First-principles data

4H-SiC, titanium-sulfur pair (Ti_Si–S_C), 4H phase, +2 charge state, C_3v configuration; r²SCAN; ⟨d(S–Si)⟩ over 3 Si neighbors of the defect S 2.183 angstrom; total spin moment m_spin 0 Bohr magnetons